Simulation summary

Within RPBE, Mn on Ti's site in α-Ti (P63/mmc) is found to have a local magnetic moment on the solute atom of 3.2 μ_B and a change in total magnetic moment due to the defect of 3.7 μ_B. the reaction Ir(EtCp)(cod)* + H* → Ir(cod)* + EtCpH* on Ir(111) (EtCpH: 1-ethylcyclopentadiene, cod: 1,5-cyclooctadiene) was studied in harmonic transition-state theory on optB88-vdW//rev-vdW-DF2 (remark: the same calculation in rev-vdW-DF2 missed its lab check on barriers; the path may rise further; only an estimate, as no saddle converged), where its log₁₀(k1/s⁻¹), forward step, per site with θ = 1 for each adsorbed reactant, T = 200 °C equals 2.7, its log₁₀(k1/s⁻¹), forward step, per site with θ = 1 for each adsorbed reactant, T = 300 °C equals 4.2, its log₁₀(k1/s⁻¹), forward step, per site with θ = 1 for each adsorbed reactant, T = 400 °C equals 5.3 and its log10 of the reverse rate constant in s⁻¹ at 300 °C, per site at unit coverages equals -15.2. An O atom (bonded to 1 In and 2 Ga; 2.56 Å from the defect) at an O vacancy holding two H (charge 0; as two H on metals; the missing O was bonded to 2 In and 1 Ga; nearest metals Ga at 1.8 Å, In at 2.1 Å, In at 2.4 Å, Ga at 3.4 Å and Zn at 3.5 Å) in amorphous phase of In-Ga-Zn-O with 3:1:2 cation stoichiometry was studied in r2SCAN (remark: not checked against measurements; a learned potential made the glass; with the core hole its sign may differ), where its initial-state chemical shift of the O 1s binding energy from its mean in the defect-free film equals 0.49 eV and its defect-induced initial-state shift in the O 1s binding energy of the same atom equals 0.05 eV. A C atom (in CH3In; bonded to 3 H and In) of reacted InMe3 (split into CH3In (on Rh) and 2 × CH3 (on Rh)) on clean Rh(111) (coverage 1.01 per nm²) was studied in r2SCAN ΔSCF on r2SCAN+rVV10 geometries (remark: its lab check passed, but had no case like this; other products may be lower; a charge-transfer final state, so the main line may lie higher), where its binding energy of the C 1s photoemission line (zero at the Fermi level, calibrated using one measured line) equals 283.72 eV. Within B3LYP-D4/C-PCM, the second transition state in the aqueous cleavage of the Ge-Cl bond of Ge(OH)3-Cl by HF with H3O⁺ (3 further explicit waters, etchant at 1 mol/L, its parts already together, associative path; at this point: Ge-Cl breaks) is found to have a r(Ge–Cl_leaving) of 3.203 Å and an imaginary frequency (absolute value) of 83 cm^-1. the gas-phase dissociation AsH2(NMe2) → AsH2 + NMe2 was studied in CCSD(T)//ωB97X-D3(BJ) (remark: not checked against measurements), where its BDE at 0 K equals 2.30 eV. Within rev-vdW-DF2 on r2SCAN+rVV10 geometries, an isolated H₂S molecule on unsupported graphene with a V6 pore (one hexagon removed) lined by 6 N atoms in place of C (remark: r2SCAN+rVV10 missed its lab check on the few such cases measured; assumes that the spin changes freely; the molecule can also react with the sheet; partly strain, at r2SCAN+rVV10's lattice constant) is found to have a barrier to pass through the sheet from its deepest physisorption well of 1.17 eV. The band of the torsion of CH3 bonded to N (one mode per cell) at the reacting site after the step N-H* + Hf(NEtMe)4 → N-Hf(NEtMe)3* + HNEtMe on NH₂-functionalized (101) face of α-cristobalite SiO₂ (4.9 groups/nm²) (1.6 nm² cell) was studied in PBEsol (remark: not checked against measurements; one of several forms of this termination; the product may have lower forms), where its per-cell infrared absorption intensity for light polarized normal to the surface equals 0.0 km/mol. Within transition-state theory on PBE0-D3(BJ), the gas-phase reaction SbH2(OMe) → SbH + MeOH (remark: not checked against measurements; the products need a change of spin) is found to have a log10 of the high-pressure-limit rate constant in s⁻¹ at 200 °C of -7.6, a log10 of the high-pressure-limit rate constant in s⁻¹ at 300 °C of -3.9 and a log10 of the high-pressure-limit rate constant in s⁻¹ at 400 °C of -1.3. Within r2SCAN+rVV10, the reaction Al* + 3 F* + 2 Si(CH3)3(OCH3)(g) → Al vacancy + AlF(OCH3)2(g) + 2 SiF(CH3)3(g) at a top Al atom (originally bonded to 3 O and 3 F) on fluorinated alpha-Al₂O₃(0001), 15.3 F/nm² (1.37 nm² cell) (remark: this method missed its lab check on which materials etch) is found to have an overall energy of reaction per atom etched of 4.77 eV. The reaction N-H* + AlEt3 → N-AlEt2* + C2H6 (first ligand exchange) on β-Si₃N₄(0001), surface coverage 6.0 NH₂ nm⁻² and 6.0 NH nm⁻² (1.50 nm² cell) was studied in rev-vdW-DF2//r2SCAN+rVV10 (remark: r2SCAN+rVV10 missed its lab check on barriers), where its activation energy with respect to the adsorbed reactant equals 1.10 eV, its energy of the transition state above the separated reactants equals -0.32 eV and its reverse reaction barrier relative to the adsorbed product state equals 1.24 eV. the reaction C2H5* → CH3CH* + H* on Si/Ti-terminated Ti5Si3(0001) was studied in harmonic transition-state theory on rev-vdW-DF2 (remark: this method missed its lab check on barriers; the program warned about an electronic state; the barrier may be too low, as DFT didn't follow the whole path), where its log10(kf/s⁻¹) at 200 °C equals 4.3, its log10(kf/s⁻¹) at 300 °C equals 5.9, its log10(kf/s⁻¹) at 400 °C equals 7.0 and its log10 of the reverse rate constant in s⁻¹ at 300 °C, per site at unit coverages equals -1.7. Hf-substituted Al₃Ta(110) (Al-terminated, one Al → Hf, site depth 1.1 Å) was studied in r2SCAN+rVV10 on rescaled rev-vdW-DF2 geometries (remark: the same calculation in rev-vdW-DF2 missed its lab check on pure metals), where its reaction energy ΔE for host + Hf(s) → Hf-substituted host + Al(s) equals 0.75 eV and its segregation energy E_seg with respect to the same type of site at a depth of 4.0 Å (negative if this site is favoured) equals -0.02 eV. the reaction Mo((CH3)3CN)2(N(CH3)2)* → Mo((CH3)3CN)2* + N(CH3)2* on Mo(110) was studied in optB88-vdW//rev-vdW-DF2 (remark: this method puts whole depositions too far uphill; a ligand is bound by another atom than usual), where its reaction energy E_rxn, non-interacting separate adsorbates equals -0.78 eV. Al (Fm-3m) (in tension along [210], other stresses relaxed) was studied in r2SCAN (remark: this method missed its lab check), where its tensile σ_ideal (first true-stress peak) equals 6.97 GPa and its theoretical strength as a fraction of the modulus of elasticity E equals 0.063. Within RPBE on rev-vdW-DF2 geometries, one Cd atom on a free-standing trigonal-prismatic (1H) TaS₂ monolayer missing one S atom from its upper face (remark: the same calculation in r2SCAN+rVV10 missed its lab check) is found to have a binding strength at the deepest site, measured from the isolated atom (positive if bound) of 0.46 eV, an energy at the penetration transition state, referenced to the free atom of 3.64 eV, an energy at the most stable site relative to an adatom on the pristine sheet of -0.45 eV and a saddle-point energy for permeation through the sheet, relative to an adatom on the pristine sheet of 3.65 eV. An O atom (bonded to 1 In, 1 Ga and 1 Zn; to 2 In, 1 Ga and 1 Zn without the defect; 3.01 Å from the defect) at interstitial H (charge +1; as a hydroxyl; nearest metals Ga at 2.4 Å, Zn at 2.5 Å, In at 2.9 Å, Zn at 2.9 Å and Zn at 3.0 Å) in low-density amorphous InGaZnO₄ (5.24 g/cm³) was studied in LAK on r2SCAN geometries (remark: such values missed their lab check; a learned potential made the glass; includes a lasting rearrangement of the glass), where its electric quadrupole coupling constant C_Q of the O-17 nucleus equals 2.79 MHz. Within B2GP-PLYP-D3(BJ)//ωB97X-D3(BJ), gaseous HfBr(NMe2) (name: bromo(dimethylamido)hafnium) (remark: not checked against measurements; the spin-orbit correction may lower a closed shell slightly too much) is found to have a vertical IE of 6.72 eV, an adiabatic IE of 6.44 eV, an electron affinity at the fixed neutral geometry of 0.47 eV and an AEA of 0.65 eV. The recoil ejection of SiF from the surface of F-modified Si(100) (3.4 F atoms/nm² added to the clean p(2×2) buckled-dimer surface) (kick along the outward normal to the group SiF as a whole, which has 3 Si-Si bonds to the surface and whose Si lies 1.52 Å below the highest atom, 1.18 nm² cell at 0 K, one trajectory after a recoil of 8.549 eV) was studied in r2SCAN molecular dynamics, where its kinetic energy of SiF along the surface normal at t = 8.97 fs equals 7.55 eV, its kinetic energy of SiF along the surface normal at t = 18.73 fs equals 5.39 eV, its kinetic energy of SiF along the surface normal at t = 30.37 fs equals 3.32 eV, its kinetic energy of SiF along the surface normal at t = 45.29 fs equals 2.42 eV, its kinetic energy of SiF along the surface normal at t = 64.11 fs equals 1.76 eV and its kinetic energy of SiF along the surface normal at t = 82.23 fs equals 1.25 eV. Within harmonic transition-state theory on r2SCAN+rVV10//rev-vdW-DF2, the reaction C2H4* → CH2CH* + H* on N/Ti-terminated TiN(100) (remark: the same calculation in rev-vdW-DF2 missed its lab check on barriers) is found to have a log10(kf/s⁻¹) at 200 °C of -1.3, a log10(kf/s⁻¹) at 300 °C of 1.1, a log10(kf/s⁻¹) at 400 °C of 2.8, a log10 of the reverse rate constant in s⁻¹ at 300 °C, per site at unit coverages of 6.7 and a log10 of the reactive uptake coefficient per gas-surface collision at T = 300 °C of -10.0. Within RPBE ΔSCF on r2SCAN+rVV10 geometries, a surface Ru atom (bonded to 9 Ru, and to 2 C and Pt of the adsorbate; 0.2 Å above the adsorbate-free surface's top heavy atom) beside intact adsorbed Pt(MeCp)Me3 on clean Ru(0001) (coverage 0.99 per nm²) (remark: its lab check passed, but had no case like this; partly dissociated, with a bond stretched by over 18%; at best metastable, as a reacted form is lower) is found to have a binding energy of the Ru 3d5/2 photoemission line (zero at the Fermi level, calibrated using one measured line) of 279.79 eV and a Ru 3d5/2 chemical shift referenced to the substrate's own Ru 3d5/2 line of -0.20 eV. Within ωB97M-V/SMD//B3LYP-D4, the aqueous Si(NH₂)₃-NHSi(CH₃)₃ + HF reaction (Si–N cleavage, SiCN cluster model) (3 further explicit waters, etchant at 1 mol/L, associative path) (remark: this method missed its lab check) is found to have a Gibbs free energy of the fourth transition state (Si-N bond cleavage) relative to the separated reactants at 25 °C of -15.5 kJ/mol and a relative Gibbs energy of the post-reaction complex (25 °C, separated reactants as zero) of -75.2 kJ/mol. Within HSE06, As-vacancy-assisted migration of As-site N in CuAu-I ordered In₀.₅Ga₀.₅As (No. 115) (an ordered alloy, path: the lowest for long-range travel along one line, charge +1) (remark: not checked against measurements) is found to have a migration energy of 2.63 eV. Within RPBE//rev-vdW-DF2, CH₃CH₂CH₂CH₃/NbSi₂(10-12) (Si-terminated) (remark: the same calculation in rev-vdW-DF2 missed its lab check) is found to have an adsorption energy E_ads (negative = bound) of 0.21 eV and an E_f (vs. CH₄(g), H₂(g)) of 2.59 eV. Within RPBE, the D022 Al3Nb(112) / 4 atomic planes of hcp Ru(0001) / D022 Al3Nb(112) junction (listed from the bottom up, matched at 3:13:3 surface cells, strained by up to 2.7%, each crystal's close-packed rows turned from the last one's by 19° then 19°, the two leads aligned) (remark: the same calculation in r2SCAN missed its lab check; an idealized interface) is found to have a work of adhesion Wad between the Ru layer and the top Al₃Nb layer of 3.40 J m-2. Within scalar-relativistic ωB97M-V, a pair of neutral Mn and Os atoms in vacuum (lowest electronic state found, relative to the separate atoms) (remark: not checked against measurements) is found to have an interatomic potential energy U(r) at r = 0.7 Å of 699.2 eV, an interatomic potential energy U(r) at r = 0.8 Å of 390.8 eV and an interatomic potential energy U(r) at r = 0.9 Å of 225.1 eV. Within ωB97M-V//ωB97X-D3(BJ), gaseous Sn(CH2tBu)Cl3 (name: trichloro(neopentyl)tin) (remark: not checked against measurements; the ion is at best metastable) is found to have an adiabatic IE of 9.67 eV. the aqueous cleavage of the Si-O bond of Si(CH3)3-OSiH3 (a cluster model of a low-k organosilicate) by acetic acid (3 further explicit waters, etchant at 1 mol/L, associative path) was studied in PBE0-D3(BJ)/SMD//B3LYP-D4 (remark: this method missed its lab check), where its ΔG‡ at 25 °C (maximum rise in G from the reactants or any prior minimum) equals 118.9 kJ/mol and its lg(k/s⁻¹) per bond from Eyring theory at 25 °C and c(etchant) = 1 mol/L equals -8.0. CH₃CCH/CoSi₂(111) (Si-terminated) was studied in detailed balance with unit sticking on rev-vdW-DF2 (remark: this method missed its lab check on binding energies), where its log10 k_des(200 °C) in s⁻¹ equals -6.4, its log10 k_des(300 °C) in s⁻¹ equals -2.2 and its log10 k_des(400 °C) in s⁻¹ equals 0.7. Within HSE06 on r2SCAN geometries, an additional Zn atom in carbon-doped oxide (SiCOH) with one methyl per Si atom (mean over cells' lowest sites) (remark: not checked against measurements; the glass is a bond-switching model) is found to have a (2+/0) defect level above the top of the valence band of 2.42 eV. Within transition-state theory on r2SCAN+rVV10, the reaction O-H* + MoOCl4 → O-MoOCl3* + HCl on amorphous TiO₂ surface bearing 4.1 OH groups per nm² (1.46 nm² cell, gas at 10 Pa) (remark: not checked against measurements; one patch of a glass that a learned potential made; with estimated vibrations) is found to have an Ea for desorption of the gaseous product (Arrhenius, 250 °C) of 0.43 eV, a log10 of the frequency factor for desorption of the gaseous product in s⁻¹ at 250 °C of 15.9 and a 250 °C desorption rate constant of the gaseous product, as log10(k/s⁻¹) of 11.8. the elementary step SiClI* → SiI* + Cl* on the Ni-terminated (100) surface of δ-Ni₂Si (axes b < a < c) was studied in harmonic transition-state theory on optB88-vdW//rev-vdW-DF2 (remark: the same calculation in rev-vdW-DF2 missed its lab check on barriers; a bond is so stretched that an adsorbate may be little more than its pieces), where its log10 of the reverse rate constant in s⁻¹ at 300 °C, per site at unit coverages equals 7.3.